PW6B95-D3(BJ)//ωB97X-D3(BJ) gives the gas-phase reaction Ru(acac)2(CO) + SiH3NHSiH3 → RuH(N(SiH3)2)(acac)2(CO) (second reactant: a molecular model of an imide bridge; surface modeled: silicon nitride; acac: acetylacetonate) (remark: not checked against measurements; a species has a lower, rearranged form; the path may end in a higher isomer of the product) a ΔH_rxn at 298 K of 97.6 kJ mol⁻¹.
PBE0-D3(BJ)//ωB97X-D3(BJ) predicts that the exchange reaction Nb(CH₃)₃Cl₂(g) + Zn(C₂H₅)₂(g) → Nb(C₂H₅)(CH₃)₂Cl₂(g) + Zn(C₂H₅)(CH₃)(g) (remark: not checked against measurements) has a ΔH_rxn at 298 K of -16.4 kJ mol⁻¹.
ωB97M-V//ωB97X-D3(BJ) gives the gas-phase ligand exchange MoO2(acac)2 + SiH3N(CH3)2 → MoO2(N(CH3)2)(acac) + SiH3OC(CH3)(CHC(CH3)(O)) (acac: acetylacetonate) (remark: not checked against measurements) a ΔH_rxn at 298 K of 54.5 kJ mol⁻¹, a ΔG_rxn (100 °C, 1 bar) of 49.6 kJ mol⁻¹, a ΔG_rxn (200 °C, 1 bar) of 48.5 kJ mol⁻¹, a ΔG_rxn (300 °C, 1 bar) of 47.5 kJ mol⁻¹ and a ΔG_rxn (400 °C, 1 bar) of 46.5 kJ mol⁻¹.
PW6B95-D3(BJ)//ωB97X-D3(BJ) predicts that the formation of RhH(PH₂)Cl(PF₃) from RhCl(PF₃) and PH₃ by gas-phase oxidative addition (remark: the same calculation in ωB97M-V missed its lab check on transition metals' reaction enthalpies; a species has a lower, rearranged form) has a ΔH_rxn at 298 K of -139.5 kJ mol⁻¹.
ωB97M-V//ωB97X-D3(BJ) gives the gas-phase abstraction SiCl(CH3)3 + OH → SiCl(CH2)(CH3)2 + H2O a ΔH_rxn at 298 K of -63.3 kJ mol⁻¹, a ΔG_rxn (100 °C, 1 bar) of -71.8 kJ mol⁻¹, a ΔG_rxn (200 °C, 1 bar) of -74.0 kJ mol⁻¹, a ΔG_rxn (300 °C, 1 bar) of -76.1 kJ mol⁻¹ and a ΔG_rxn (400 °C, 1 bar) of -78.2 kJ mol⁻¹.
CCSD(T)//ωB97X-D3(BJ) gives the Al(C₂H₄)(C₂H₅)₂ + HBr abstraction channel of the gas-phase Br + Al(C₂H₅)₃ reaction a ΔH_rxn at 298 K of -3.2 kJ mol⁻¹.
ωB97M-V//ωB97X-D3(BJ) predicts that the Rh(PF₃)₄ + HCl abstraction channel of the gas-phase Cl + RhH(PF₃)₄ reaction (remark: this method missed its lab check on transition metals' reaction enthalpies) has a ΔH_rxn at 298 K of -112.7 kJ mol⁻¹, a ΔG_rxn (100 °C, 1 bar) of -127.8 kJ mol⁻¹, a ΔG_rxn (200 °C, 1 bar) of -131.7 kJ mol⁻¹, a ΔG_rxn (300 °C, 1 bar) of -135.5 kJ mol⁻¹ and a ΔG_rxn (400 °C, 1 bar) of -139.2 kJ mol⁻¹.
ωB97M-V//ωB97X-D3(BJ) predicts that the exchange reaction MoO(CH₃)₂Cl₂(g) + Al(CH₃)₃(g) → MoO(CH₃)₃Cl(g) + Al(CH₃)₂Cl(g) (remark: not checked against measurements) has a ΔH_rxn at 298 K of -58.4 kJ mol⁻¹, a ΔG_rxn (100 °C, 1 bar) of -55.7 kJ mol⁻¹, a ΔG_rxn (200 °C, 1 bar) of -55.5 kJ mol⁻¹, a ΔG_rxn (300 °C, 1 bar) of -55.3 kJ mol⁻¹ and a ΔG_rxn (400 °C, 1 bar) of -55.3 kJ mol⁻¹.
r2SCAN-D4//ωB97X-D3(BJ) predicts that the homogeneous gas reaction VOCl₃ + CH₃ → VOCl₂ + CH₃Cl (abstraction route) (remark: the same calculation in ωB97M-V missed its lab check on transition metals' reaction enthalpies) has a ΔH_rxn at 298 K of 17.6 kJ mol⁻¹.
CCSD(T)//ωB97X-D3(BJ) predicts that the gas-phase reaction BHBr₂ + H₂ → BH₂Br + HBr has a ΔH_rxn at 298 K of 65.3 kJ mol⁻¹.
PBE0-D3(BJ)//ωB97X-D3(BJ) gives the gas-phase protonolysis MoO₂Br₂ + CH₃C(O)OH → MoO₂(CH₃C(O)O)Br + HBr (remark: the same calculation in ωB97M-V missed its lab check on transition metals' reaction enthalpies) a ΔH_rxn at 298 K of 20.6 kJ mol⁻¹.
r2SCAN-D4//ωB97X-D3(BJ) gives the gas-phase ligand exchange Ti(N(CH3)2)2Cl2 + Zn(C2H5)2 → Ti(N(CH3)2)2(C2H5)Cl + Zn(C2H5)Cl (remark: not checked against measurements) a ΔH_rxn at 298 K of 32.4 kJ mol⁻¹.
ωB97M-V//ωB97X-D3(BJ) gives the gas-phase ligand exchange Cu(P(CH3)3)Cp + Al(CH3)3 → Cu(P(CH3)3)(CH3) + Al(CH3)2Cp (remark: not checked against measurements) a ΔH_rxn at 298 K of 61.9 kJ mol⁻¹, a ΔG_rxn (100 °C, 1 bar) of 61.5 kJ mol⁻¹, a ΔG_rxn (200 °C, 1 bar) of 61.3 kJ mol⁻¹, a ΔG_rxn (300 °C, 1 bar) of 61.1 kJ mol⁻¹ and a ΔG_rxn (400 °C, 1 bar) of 60.9 kJ mol⁻¹.
PW6B95-D3(BJ)//ωB97X-D3(BJ) predicts that the gas-phase protolysis Pt(MeCp)(CH3)3 + CH3C(O)OH → Pt(CH3C(O)O)(MeCp)(CH3)2 + CH4 (remark: the same calculation in ωB97M-V missed its lab check on transition metals' reaction enthalpies) has a ΔH_rxn at 298 K of -26.8 kJ mol⁻¹.
PBE0-D3(BJ)//ωB97X-D3(BJ) predicts that the exchange reaction RuOF₄(g) + Al(CH₃)₂Cl(g) → RuOClF₃(g) + Al(CH₃)₂F(g) (remark: not checked against measurements) has a ΔH_rxn at 298 K of -61.4 kJ mol⁻¹.
PW6B95-D3(BJ)//ωB97X-D3(BJ) predicts that the gas-phase protolysis Mo((CH3)3CN)2(N(CH3)2)2 + N2H4 → Mo((CH3)3CN)2(N(CH3)2)(NH2NH) + HN(CH3)2 (remark: the same calculation in ωB97M-V missed its lab check on transition metals' reaction enthalpies) has a ΔH_rxn at 298 K of 3.1 kJ mol⁻¹.